[TASK] an N vacancy near the interface of SiO2 on Si3N4 (model 2), 1.2 Å into the amorphous Si3N4 from interface 2, at a site bonded to 3 Si (remark: one site in one model; the defect moves or rebonds away from this site; the same calculation in HSE06 missed its lab check): (+1/-1) charge transition level above the a-Si3N4 VBM = 1.66 eV